formula  symmetry  case  functional  remark  result
non-crystalline In–Ga–Zn oxide with [In]:[Ga]:[Zn] = 5:1:6  -  Zn atom (bonded to 4 O; to 5 O without the defect; 2.85 Å from the defect) at an O vacancy with one H 3.3 Å away (charge -1; as H on metal; the missing O was bonded to 2 In and 2 Zn; the metals nearest to the vacant site are In at 1.6 Å, Zn at 1.8 Å, Zn at 2.0 Å, Zn at 2.3 Å and Zn at 3.6 Å)  HSE06 on r2SCAN geometries  such values missed their lab check; a learned potential made the glass; it may ionize in a larger cell; metals trap two of the electrons, and in HSE06 such forms are almost never as stable as charge +1; the sign means little, as η is near 1  zinc-67 quadrupolar coupling C_Q -14.2 MHz
reaction Si2H6* → 2 SiH3* on Si-terminated tetragonal MoSi2(112) precovered with 4.0 N(CH3)2 per nm²  -  simulation cell of 1.24 nm² in the surface plane  rev-vdW-DF2  this method missed its lab check on clean surfaces' barriers; the barrier may be too high, as the path starts above the reactants' lowest state  activation energy (Ea) relative to the adsorbed reactant state 1.38 eV; Ea,app (from the gas-phase reactant) 1.04 eV; change in transition-state energy from the clean surface, with both energies relative to the gas 0.86 eV
wurtzite GaN  P63mc  Bi on Ga's site, charge +2, no free-carrier scattering, 1e20 defects/cm³  r2SCAN + T-matrix and Boltzmann transport  this method missed its lab check on dopants that give free carriers  average phonon-defect scattering rate at 1 THz due to the mass difference only 0.21 ns⁻¹; average phonon-defect scattering rate at 1.5 THz due to the mass difference only 1.4 ns⁻¹; average phonon-defect scattering rate at 2 THz due to the mass difference only 6.7 ns⁻¹; average phonon-defect scattering rate at 3 THz due to the mass difference only 140 ns⁻¹; average phonon-defect scattering rate at 4 THz due to the mass difference only 69 ns⁻¹; average phonon-defect scattering rate at 6 THz due to the mass difference only 34 ns⁻¹
Si3H8* dissociation to SiH3SiHSiH3* + H* on the (100) face of Ni-terminated δ-Ni2Si, axes chosen so that b < a < c, carrying 5.7 Cl per nm²  -  simulation cell of 1.05 nm² in the surface plane  optB88-vdW//rev-vdW-DF2  the same calculation in rev-vdW-DF2 missed its lab check on clean surfaces' barriers  activation barrier for the back reaction starting from separately adsorbed products 0.68 eV; Ea,app (from the gas-phase reactant) -1.07 eV; change in transition-state energy from the clean surface, with both energies relative to the gas 1.66 eV
hydroxylated hexagonal La2O3(0001), with 10.0 OH per nm²  -  C atom (in C4H12N2Ti; bonded to 3 H and N; one of 4 alike) of the adsorbed product of the step O-H* + O-Ti(NMe2)3* → (O)2Ti(NMe2)2* + HNMe2 (earlier: Ti(NMe2)4 binds at O-H and loses NMe2 as HNMe2), coverage 0.83 per nm²  r2SCAN ΔSCF on r2SCAN+rVV10 geometries  its lab check passed, but had no case like this; one of several forms of this termination; the surface is metastable, as it has a lower form; the product may have lower forms; a little less sure, as it converged slowly  binding energy Eb of the carbon 1s level with respect to the vacuum level of the surface without adsorbates (calibrated to one measured line) 289.76 eV
rhombohedral lanthanum aluminate  -  substitutional Mg on the Al site complexed with substitutional Si on the Al site, charge-state-specific ground-state geometry  HSE06  rough, as the host's stress is far from linear; not checked against measurements  defect relaxation volume in charge state +2 at EF = E_VBM 4.4 Å^3; relaxation volume at charge +2, Fermi level at the bottom of the conduction band 1.5 Å^3
amorphous-phase WO3  -  reaction W-O + H2O → W-OH + H-O of one molecule with one W-O bond, scission of one 1.84 Å bond chosen for its low-energy product, with 4 O around the attacked tungsten and 2 W subtending 122° at the leaving oxygen  rev-vdW-DF2 on r2SCAN+rVV10 geometries  barely checked against measurements; a learned potential made the glass; other bonds change too; its cells are open ones, with large voids; probably about 0.2 eV too low, to judge by coupled cluster on molecules; the search is unsure in glasses with a metal  barrier height ΔE‡ relative to the infinitely separated molecule and glass -0.01 eV; activation barrier ΔE‡ referenced to the molecule's most stable precursor state at the bond 0.50 eV
(N_O + H) near the a-SiO2/a-InGaZnO4 interface (model 2)  -  in the amorphous InGaZnO4, 3.5 Å away from interface 2  HSE06  one site in one model; the passivant doesn't stay bonded at the defect; its depth differs with its charge  net spin magnetic moment in charge state +5 1 Bohr magnetons; Hirshfeld spin population of the most spin-polarized atom, N, charge state +5 0.56 Bohr magnetons